First-principles data

Within rev-vdW-DF2, C2H4 adsorbed on Al-terminated RuAl(100) is found to have a shortest bond from adsorbate C to surface Al of 2.03 Å, a longest C-H bond length within the adsorbate of 1.11 Å and a C-C bond length within the adsorbate of 1.56 Å.
Within rev-vdW-DF2, CH3N(CH2)CH2 adsorbed on the Al/Sc-terminated Al3Sc(111) surface is found to have a shortest bond from adsorbate C to surface Al of 2.16 Å, a shortest bond from adsorbate C to surface Sc of 2.60 Å, a shortest bond from adsorbate N to surface Sc of 2.17 Å and a C-N bond length within the adsorbate of 1.47 Å.
Within rev-vdW-DF2, adsorbed CH3N(CH3)CH2CHCH2 on Al-terminated θ-CuAl2(001) is found to have a shortest bond from adsorbate C to surface Al of 2.05 Å, a shortest bond from adsorbate N to surface Al of 2.14 Å, a longest C-C bond length within the adsorbate of 1.55 Å and a longest C-N bond length within the adsorbate of 1.51 Å.
ring-C6 adsorbed on Al-terminated Al3Ti(110) (ring-C6: a ring of bare carbon atoms) was studied in rev-vdW-DF2 (remark: the surface itself rearranges), where its shortest bond from adsorbate C to surface Al equals 1.94 Å, its shortest bond from adsorbate C to surface Ti equals 2.22 Å and its longest C-C bond length within the adsorbate equals 1.43 Å.